First-principles data

## orthorhombic Mn₆B₂Si in Immm, -0.8% (100) biaxial strain
r2SCAN results
lattice constant a: 6.688 Å
lattice constant b: 6.704 Å
lattice constant c: 7.440 Å
density: 7.553 g/cm³
mean distance to the nearest neighbour: 2.058 Å
shortest distance from Mn to its first shell of neighbours: 2.024 Å